amorphous SiO2 with 4.1 OH per nm², etch step (*O)SiF3 + HF(g) + HF(g) → *OH + HF(g) + SiF4(g) (HF breaking the last Si-O back bond, with a second HF as the proton's relay; once the site has reacted with 2 HF), at a site where one Si atom starts bonded to F at 1.57, F at 1.57, F at 1.57, O at 1.59 Å, 1.45 nm² cell
functional: ωB97M-V//r2SCAN+rVV10
remark: r2SCAN+rVV10 missed its lab check on barriers; a higher saddle may lie on the way; a lower path may exist; one patch of a glass that a learned potential made; one site of one small amorphous model; the surface is metastable, as it has a lower form
activation barrier (from the adsorbed state): 1.37 eV
transition-state energy (relative to the separated reactants): 0.15 eV
reverse barrier (from the adsorbed products): 0.86 eV
overall barrier (largest rise from any state to a later one, desorption included): 1.37 eV